{"compound": "single-layer WS2 supported on Zn(0001)", "method": "r2SCAN+rVV10 with HSE06 band edges", "remark": "this method failed a lab check: a barrier's change between two contacts, against spectra", "electron barrier [eV]": 0.624, "hole barrier [eV]": 1.44}
{"compound": "single-layer GaSe supported on Ag(111)", "method": "r2SCAN+rVV10 with HSE06 band edges", "remark": "this method failed a lab check: a barrier's change between two contacts, against spectra", "electron barrier [eV]": 0.596, "hole barrier [eV]": 2.39}
{"compound": "P-31c Ti3O(0001) on F-43m GaSb(110), fit 3", "method": "r2SCAN+rVV10 with HSE06 band edges", "remark": "this method failed a lab check: a barrier's change between two metals on one substrate", "electron barrier [eV]": 0.247, "hole barrier [eV]": 0.368}
{"compound": "Ti5Se4(100) on SnO2(110)", "method": "r2SCAN+rVV10 with HSE06 band edges", "remark": "this method failed a lab check: a barrier's change between two metals on one substrate", "electron barrier [eV]": -0.413, "hole barrier [eV]": 3.27}